Simulation summary

HfSe2 (space group R-3m) was studied in r2SCAN+D4, where its effective mass of electrons equals 0.45 m_0. Within r2SCAN meta-GGA, GaAlV2O8 (space group P2) is found to have a D_calc of 4.83 g/cm3 and an atomisation energy per atom of 5.75 eV/atom.